We ran binary-encounter-Bethe (BEB) theory on Hartree-Fock orbitals with an ωB97M-V threshold on gaseous AlMe2(OCH2CF3) (name: dimethyl(2,2,2-trifluoroethoxo)aluminium) (remark: not checked against measurements) and found that its electron-impact ionization rate coefficient (Maxwellian electrons, kT = 2 eV) is 1.9e-16 m³/s, its electron-impact ionization rate coefficient (Maxwellian electrons, kT = 3 eV) is 1.8e-15 m³/s, its electron-impact ionization rate coefficient (Maxwellian electrons, kT = 5 eV) is 1.4e-14 m³/s and its electron-impact ionization rate coefficient (Maxwellian electrons, kT = 10 eV) is 8.8e-14 m³/s.
When gaseous Ru(CO)4(NCMe) (name: (acetonitrile)tetracarbonylruthenium) is calculated with binary-encounter-Bethe (BEB) theory on Hartree-Fock orbitals with an ωB97M-V threshold (remark: not checked against measurements; Hartree-Fock's electronic state may differ from DFT's), the electron-impact ionization rate coefficient (Maxwellian electrons, kT = 2 eV) is 1.1e-15 m³/s, the electron-impact ionization rate coefficient (Maxwellian electrons, kT = 3 eV) is 5.6e-15 m³/s, the electron-impact ionization rate coefficient (Maxwellian electrons, kT = 5 eV) is 2.8e-14 m³/s and the electron-impact ionization rate coefficient (Maxwellian electrons, kT = 10 eV) is 1.4e-13 m³/s.
When gaseous H2S (name: hydrogen sulfide) is calculated with binary-encounter-Bethe (BEB) theory on Hartree-Fock orbitals with an ωB97M-V threshold (remark: not checked against measurements), the electron-impact ionization rate coefficient (Maxwellian electrons, kT = 2 eV) is 1.3e-16 m³/s, the electron-impact ionization rate coefficient (Maxwellian electrons, kT = 3 eV) is 1.1e-15 m³/s, the electron-impact ionization rate coefficient (Maxwellian electrons, kT = 5 eV) is 7e-15 m³/s and the electron-impact ionization rate coefficient (Maxwellian electrons, kT = 10 eV) is 3.5e-14 m³/s.
When gaseous PbF3 (name: lead trifluoride) is calculated with binary-encounter-Bethe (BEB) theory on Hartree-Fock orbitals with an ωB97M-V threshold (remark: not checked against measurements; too low, as an outer core shell is left out), the electron-impact ionization rate coefficient (Maxwellian electrons, kT = 2 eV) is 2.3e-17 m³/s, the electron-impact ionization rate coefficient (Maxwellian electrons, kT = 3 eV) is 3.1e-16 m³/s, the electron-impact ionization rate coefficient (Maxwellian electrons, kT = 5 eV) is 3.3e-15 m³/s and the electron-impact ionization rate coefficient (Maxwellian electrons, kT = 10 eV) is 2.5e-14 m³/s.
We ran binary-encounter-Bethe (BEB) theory on Hartree-Fock orbitals with an ωB97M-V threshold on gaseous SbF4 (name: antimony tetrafluoride) (remark: not checked against measurements) and found that its electron-impact ionization rate coefficient (Maxwellian electrons, kT = 2 eV) is 2.2e-17 m³/s, its electron-impact ionization rate coefficient (Maxwellian electrons, kT = 3 eV) is 2.7e-16 m³/s, its electron-impact ionization rate coefficient (Maxwellian electrons, kT = 5 eV) is 3e-15 m³/s and its electron-impact ionization rate coefficient (Maxwellian electrons, kT = 10 eV) is 2.5e-14 m³/s.
When gaseous AlHBr (name: bromohydridoaluminium) is calculated with binary-encounter-Bethe (BEB) theory on Hartree-Fock orbitals with an ωB97M-V threshold (remark: not checked against measurements), the electron-impact ionization rate coefficient (Maxwellian electrons, kT = 2 eV) is 5e-16 m³/s, the electron-impact ionization rate coefficient (Maxwellian electrons, kT = 3 eV) is 3.2e-15 m³/s, the electron-impact ionization rate coefficient (Maxwellian electrons, kT = 5 eV) is 1.7e-14 m³/s and the electron-impact ionization rate coefficient (Maxwellian electrons, kT = 10 eV) is 7.2e-14 m³/s.
When gaseous CrH2 (name: chromium dihydride) is calculated with binary-encounter-Bethe (BEB) theory on Hartree-Fock orbitals with an ωB97M-V threshold (remark: not checked against measurements; its ionization threshold is unsure; Hartree-Fock's electronic state may differ from DFT's), the electron-impact ionization rate coefficient (Maxwellian electrons, kT = 2 eV) is 4e-16 m³/s, the electron-impact ionization rate coefficient (Maxwellian electrons, kT = 3 eV) is 2.5e-15 m³/s, the electron-impact ionization rate coefficient (Maxwellian electrons, kT = 5 eV) is 1.2e-14 m³/s and the electron-impact ionization rate coefficient (Maxwellian electrons, kT = 10 eV) is 5e-14 m³/s.
When gaseous Ta(NtBu)(OH)2 (name: (tert-butylimido)dihydroxotantalum) is calculated with binary-encounter-Bethe (BEB) theory on Hartree-Fock orbitals with an ωB97M-V threshold (remark: not checked against measurements; Hartree-Fock's electronic state may differ from DFT's), the electron-impact ionization rate coefficient (Maxwellian electrons, kT = 2 eV) is 6.8e-16 m³/s, the electron-impact ionization rate coefficient (Maxwellian electrons, kT = 3 eV) is 4.5e-15 m³/s, the electron-impact ionization rate coefficient (Maxwellian electrons, kT = 5 eV) is 2.7e-14 m³/s and the electron-impact ionization rate coefficient (Maxwellian electrons, kT = 10 eV) is 1.4e-13 m³/s.